Calculated properties

- orthorhombic Ir₄Mg₂CdSi (Fmm2): r2SCAN-L (remark: doubtful: it includes the strain energy of another functional's geometry) mixing energy relative to Ir₄Cd₃Si and Ir₄Mg₃Si in the I4/mmm structure -22.54 meV atom⁻¹
- orthorhombic Ir₈Mg₅CdSi₂ (Amm2): LDA (remark: doubtful: it includes the strain energy of another functional's geometry) mixing energy relative to Ir₄Cd₃Si and Ir₄Mg₃Si in the I4/mmm structure -11.29 meV atom⁻¹
- orthorhombic Ir₄MgCd₂Si (Amm2): r2SCAN+SOC (remark: doubtful: it includes the strain energy of another functional's geometry) mixing energy relative to Ir₄Cd₃Si and Ir₄Mg₃Si in the I4/mmm structure -9.589 meV atom⁻¹